Calculated properties

According to r2SCAN, Ta2Be3B (Pmm2) has a density of 10.51 g/cm³, an energy above competing phases of 42 meV/atom, a cohesive energy of 6.04 eV/atom and a states at Fermi level of 0.25 per eV per atom.
At the r2SCAN+rVV10 level, bromine trifluoride (No. 19) shows a density of 3.72 g/cm³, an energy above competing phases of -31 meV/atom and a cohesive energy of 2.00 eV/atom.
At the r2SCAN level, NaCoGe (P4/nmm) (no spin) shows a density of 4.85 g/cm³, a cohesive energy of 3.32 eV/atom and a states at Fermi level of 0.261 per eV per atom.
According to r2SCAN, arsenopyrite-type RuSbTe has a density of 8.64 g/cm³ and a cohesive energy of 4.08 eV/atom. Experimentally, it has a density of 8.87 g/cm³ (arsenopyrite type, 298 K, X-ray density).
At the r2SCAN level, La2ZnSiO6 (No. 148) shows a density of 6.90 g/cm³ and a cohesive energy of 6.23 eV/atom.
According to r2SCAN, Hf2TiPb (No. 139) has a density of 12.00 g/cm³, an energy above competing phases of 22 meV/atom, a cohesive energy of 5.15 eV/atom and a states at Fermi level of 0.72 per eV per atom.
According to r2SCAN+rVV10, TlInCl2 (No. 38) has a density of 5.61 g/cm³, an energy above competing phases of 26 meV/atom and a cohesive energy of 3.01 eV/atom.
According to PBEsol, Sc2HgC (No. 166) has a density of 7.19 g/cm³ and a states at Fermi level of 1.04 per eV per atom.
At the PBEsol level, cubic Laves phase SrPd2 (No. 227) shows a density of 8.48 g/cm³ and a states at Fermi level of 0.50 per eV per atom. Measurements on it find a density of 8.474 g/cm³ (Cu2Mg type (C15)).
According to r2SCAN, Zr5Ir3N (P63/mcm) has a density of 11.27 g/cm³, an energy above competing phases of 40 meV/atom, a cohesive energy of 7.18 eV/atom and a states at Fermi level of 0.72 per eV per atom.
At the r2SCAN level, RbAc2CuSeS3 (No. 40) (spin-unpolarized) shows a density of 5.36 g/cm³ and a cohesive energy of 4.79 eV/atom.
According to r2SCAN, lithium hexafluorosilicate (No. 162) has a density of 3.20 g/cm³, an energy above competing phases of 29 meV/atom and a cohesive energy of 4.81 eV/atom. Experiment gives Li2SiF6 (hexagonal, P321) a density of 2.8 g/cm³.
At the r2SCAN+rVV10 level, YBi2O3 (P-3m1) shows a density of 7.95 g/cm³, a cohesive energy of 5.08 eV/atom and a states at Fermi level of 0.063 per eV per atom.
According to r2SCAN, NaCdAs (No. 29) has a density of 4.52 g/cm³ and an energy above competing phases of 61 meV/atom.
At the r2SCAN level, CaAl2Si2 (No. 164) shows a density of 2.37 g/cm³, an energy above competing phases of -69 meV/atom and a states at Fermi level of 0.09 per eV per atom.
According to r2SCAN+rVV10, WTeBr4 (No. 79) has a density of 5.32 g/cm³, an energy above competing phases of 75 meV/atom and a cohesive energy of 3.19 eV/atom.